First-principles data

When Al$_3$VZr$_2$ [R$\bar{3}$m] (spin-restricted) is calculated with r²SCAN (remark: doubtful: it includes the strain energy of another functional's geometry), the total energy referenced to the ferromagnetically initialised calculation is 47.62 meV per V atom.

We ran HSE12s on BiFe$_2$SbO$_8$ [Immm] and found that its magnetic moment per atom is 0.00 μB per atom.

We ran r²SCAN on IrMn$_4$Ta$_5$ [P4/mmm] (-1.2% uniaxial deformation along [110]) and found that its lattice constant a is 3.025 Å, its lattice parameter c is 15.82 Å, its crystal density is 15.11 g/cc, its mean nearest-neighbour distance is 2.628 Å, its min. Ir–1NN distance is 2.788 Å and its longest center-to-vertex distance in the Ir coordination polyhedron is 3.315 Å.

We ran r²SCAN on Cd$_2$RhV$_5$ [P$\bar{4}$m2] and found that its E$_f$ is 0.17 eV/atom.

When AlPt$_2$Pd$_2$ [I4/mmm] is calculated with WC, the near-Fermi-level density of states (DOS, window half-width ≈ 0.2 eV) is 0.974 states/eV per atom.

We ran GGA-PBEsol on SnIn$_2$Ni$_5$ [I4/mmm] and found that its E$_f$ is -0.09 eV/atom.

When TiCrP [P-62m] is calculated with TM (remark: doubtful: it includes the strain energy of another functional's geometry), the E$_f$ is -1.03 eV/atom.

We ran HSE on Al$_3$Ga$_4$Sb$_2$As$_5$ [Imm2] and found that its theoretical band gap is 1.16 eV.

When Rh$_4$FeSi$_2$ [R$\bar{3}$m] is calculated with TPSS, the E$_f$ is -0.59 eV/atom.

We ran GGA-PBEsol on SnZnAg$_2$Ba [Imm2] and found that its near-Fermi-level density of states (DOS, window half-width ≈ 0.2 eV) is 0.374 states/eV per atom, its Voigt–Reuss–Hill shear modulus is 18.93 GPa, its Young's modulus (Voigt–Reuss–Hill average) is 51.18 GPa, its Poisson's ratio ν$_H$ in the Hill approximation is 0.351, its polycrystalline P-wave velocity is 3.332 km/s and its aggregate shear-wave velocity V$_S$ is 1.594 km/s.

When PdNiK$_4$S$_4$ [C2/m] is calculated with HSE, the theoretical direct gap E$_g$,dir is 2.822 eV.

We ran HSE on Hg$_4$BeSe$_5$ [I$\bar{4}$] (+1.6% isotropic strain within the (100) plane) and found that its theoretical direct gap E$_g$,dir is 0.479 eV.

When CBrN [P4/nmm] (at 0.5 gigapascals) is calculated with HSE06+D3, the theoretical direct gap E$_g$,dir is 6.780 eV.

When As [R$\bar{3}$m] is calculated with MN12-SX, the electron effective mass is 0.41 m0.

When In$_2$O$_3$ [Cmc2$_1$] (-1.5% isotropic strain within the (001) plane) is calculated with GGA-PBEsol (remark: doubtful), the harmonic average of the effective mass of holes over crystal directions is 2.516 m0.

When Ta2Ir [I4/mmm] (+2% uniaxial strain along [001]) is calculated with PET-MAD-S 1.6 (machine-learned potential), the average volume per atom is 17.0 Å3/atom.

When Cu$_2$Ni$_3$Ir [P$\bar{3}$m1] is calculated with MVS, the magnetic moment per atom is 0.57 μB per atom.

We ran HSE on In$_2$CdCu$_2$Se$_5$ [Cm] (-1.6% isotropic strain within the (001) plane) and found that its theoretical band gap is 0.62 eV.

We ran LDA on KU2Te6 [Immm] and found that its near-Fermi-level density of states (DOS, window half-width ≈ 0.2 eV) is 1.954 states/eV per atom, its DOS spin polarization near E$_F$ is 92.72 % and its highest spin moment of any atom is 1.831 μB.

When YO2 [P42/mnm] is calculated with r²SCAN, the E$_f$ is -2.74 eV/atom.

We ran GGA-PBEsol on IrTi$_5$ [P4/mmm] and found that its aggregate shear-wave velocity V$_S$ is 2.882 km/s and its Debye temperature from elastic constants is 381.8 K.

When CoNiK$_2$H$_6$ [P$\bar{3}$m1] is calculated with GGA-PBEsol, the near-Fermi-level density of states (DOS, window half-width ≈ 0.2 eV) is 0.329 states/eV per atom, the DOS spin polarization near E$_F$ is -17.38 %, the Voigt–Reuss–Hill shear modulus is 17.69 GPa, the Young's modulus (Voigt–Reuss–Hill average) is 45.02 GPa, the stiffness matrix element C11 is 45.54 GPa and the stiffness matrix element C12 is 17.02 GPa.

When MgLa2Co2 [Cmmm] (spins alternating (001) planes) is calculated with GGA-PBEsol, the near-Fermi-level density of states (DOS, window half-width ≈ 0.4 eV) is 1.095 states/eV per atom, the highest spin moment of any atom is 0.869 μB and the total energy with respect to the ferromagnetically initialised solution is -2.01 meV per Co atom.

We ran HISS+SOC on PbHg4SeTe4 [Imm2] (on the lattice of CdHg4SeTe4) and found that its theoretical band gap is 1.24 eV.

When C$_4$Cl$_3$CoO$_4$Pb [R3] is calculated with HSE06+D3, the lowest optical phonon frequency at Γ (imaginary shown as negative) is 42.27 1/cm.

We ran PET-OMAD-S (machine-learned potential) on SnPbTe$_2$ [P$\bar{1}$] (P$\bar{1}$-type ordering) and found that its E$_f$ is -0.33 eV/atom.

We ran LDA on ordered InP$_{0.25}$Sb$_{0.75}$ [R3m] (-1.5% uniaxial deformation along [0001]) and found that its near-Fermi-level density of states (DOS, window half-width ≈ 0.2 eV) is 0.057 states/eV per atom.

We ran GGA-PBEsol on AlFe$_3$Mo$_2$ [P4/mmm] and found that its average volume per atom is 12.5 Å3/atom.

When GaZnPdIr$_2$FeTi$_2$ [I2$_1$2$_1$2$_1$] (-2.4% uniaxial deformation along [100]) is calculated with HSE, the magnetic moment per atom is 0.22 μB per atom.

We ran LC-ωPBE on Zr$_2$HfS$_5$Te [P1] (-2% isotropic strain within the (001) plane) and found that its theoretical direct gap E$_g$,dir is 6.292 eV.

When Cd$_6$Cs$_3$Rb$_3$AsP$_5$ [P31m] is calculated with GGA-PBEsol, the average volume per atom is 30.8 Å3/atom.

We ran LDA on Li$_2$CN$_2$ [I4/mmm] (+0.5% isotropic strain within the (001) plane) and found that its static k value is 5.0.